DFT results

* monoclinic SnZrO₄ (P2/c, #13), temperature: 300, grain: 20: r²SCAN κph ∥ c (300 K, BTE, r2SCAN) 13.55 W/(m K)
* beta-TeO₃, temperature: 300: r2SCAN+rVV10 κph ∥ c (300 K, BTE, r2SCAN) 84.42 W/(m K)
* orthorhombic AlSiCN (Pmn2₁, #31), temperature: 300: r²SCAN κph ∥ c (300 K, BTE, r2SCAN) 234.38 W/(m K)
* orthorhombic In₂Ba₄Te₂Se₅ (Imm2, #44), temperature: 300: r²SCAN κph ∥ c (300 K, BTE, r2SCAN) 0.65 W/(m K)